Calculated properties

According to HISS, Sr2Au3Ge in R-3m, no. 166 has a lowest zone-centre optic mode frequency (negative when imaginary) of 27.60 cm-1.
According to PET-OMAD-S (machine-learned potential), Sn6GeSi3 in R3m, no. 160 has a Voigt–Reuss–Hill shear modulus of 18.95 GPa, an E_Hill of 50.54 GPa, an elastic stiffness constant C11 of 79.10 GPa, an elastic stiffness constant C12 of 34.94 GPa, an elastic stiffness constant C13 of 33.02 GPa and an elastic stiffness constant C33 of 96.11 GPa.